First-principles data

Within HSE06-D3(BJ) on r2SCAN+rVV10 geometries, a bilayer of α-In2Se3 (fourfold side down) on α-In2Se3 (fourfold side up) midway between AcBbA BcCaB and AcBbA CaAbC stacking (under +2% biaxial strain, stacking listed bottom to top, anions in uppercase) (remark: not checked against measurements; a layer's own planes slip at some shifts, so it may keep its form only by symmetry; sensitive to the layer spacing, which this method didn't relax) is found to have an energy referenced to the AcBbA BcCaB stacking sequence of 35.21 meV per unit cell.